Computed values

Formula	System	Functional	Remark	log₁₀[k(25 °C)/s⁻¹] for reaction from the adsorbed complex	log₁₀[k(250 °C)/s⁻¹] for reaction from the adsorbed complex	log₁₀[k(600 °C)/s⁻¹] for reaction from the adsorbed complex
α-cristobalite SiO₂(101) slab terminated by 4.9 single Si–OH groups per nm² of surface	etch step (*CH2)SiF3 + HF(g) + H2O(g) → *CH3 + H2O(g) + SiF4(g) (HF breaking the last Si-C back bond, with H2O as the proton's relay), supercell cross-section 1.63 nm²	transition-state theory on RPBE//r2SCAN+rVV10	r2SCAN+rVV10 missed its lab check on barriers	-22.1	-7.3	0.7